Formula	Space group	Case	Theory	Result
C11b tungsten silicide	-	biaxially strained by -1.5% in the (100) plane	AM05	lowest zone-center optical phonon frequency (negative if imaginary) 276.4 cm⁻¹
La4Y2O9	R3	+1% biaxial strain in the (0001) plane	PBEsol	lowest zone-center optical phonon frequency (negative if imaginary) 84.28 cm⁻¹
InScO3	#161	-	r2SCAN	lowest zone-center optical phonon frequency (negative if imaginary) 145.3 cm⁻¹
CuSi2	#140	-	PET-OMat-S (machine-learned potential)	lowest zone-center optical phonon frequency (negative if imaginary) 39.33 cm⁻¹
InAlSb2	#115	biaxially strained by -2.25% in the (001) plane	PET-MAD-S 1.6 (machine-learned potential)	lowest zone-center optical phonon frequency (negative if imaginary) 45.33 cm⁻¹
hafnium(IV) telluride	#227	-	PBE	lowest zone-center optical phonon frequency (negative if imaginary) 49.95 cm⁻¹
AlN	-	sheet, +0.8% biaxial strain in its plane	PBE	lowest zone-center optical phonon frequency (negative if imaginary) 413.8 cm⁻¹
K2SnGeO4	#5	-	SevenNet-0 (machine-learned potential)	lowest zone-center optical phonon frequency (negative if imaginary) 49.99 cm⁻¹
cubic perovskite barium zirconium oxide	-	-	PET-MAD-S 1.6 (machine-learned potential)	lowest zone-center optical phonon frequency (negative if imaginary) 106.6 cm⁻¹
zinc-blende InAs	F-43m	-1.2% biaxial strain in the (111) plane	PBEsol+D3(BJ)	lowest zone-center optical phonon frequency (negative if imaginary) 224.7 cm⁻¹
CdZnF4	#65	at a pressure of 12 GPa	PBEsol+D3	lowest zone-center optical phonon frequency (negative if imaginary) -118.5 cm⁻¹
ScAlN2	Cm	on the lattice of InAlN2	PBEsol	lowest zone-center optical phonon frequency (negative if imaginary) 164.8 cm⁻¹; orientationally averaged electronic relative permittivity ε_r,∞ 5.864; directionally averaged long-wavelength refractive index 2.422